W(110) with its terrace covered by 5.3 Cl per nm², etch step *WCl4 + *Cl → WCl5(g) (the W is an adatom, and takes Cl from the terrace), surface unit cell of 1.13 nm² / r2SCAN+rVV10 / W-Cl separation at the saddle point (bond formed in the reaction): 3.46 Å / W–Cl separation at the saddle point (shortest of 3 bonds broken in the reaction): 2.40 Å / W–Cl separation at the saddle point (longest of 3 bonds broken in the reaction): 4.30 Å / lower limit of the imaginary vibrational frequency at the transition state: 89 cm^-1
bare Rh(111), reaction WCl5 → WCl4* + Cl* (dissociative adsorption), 0.99 nm² cell / r2SCAN+rVV10 (remark: r2SCAN+rVV10's magnetism here may be an artefact) / d(W–Cl) at the TS (bond cleaved): 3.16 Å / lower limit of the transition-state imaginary frequency: 93 cm^-1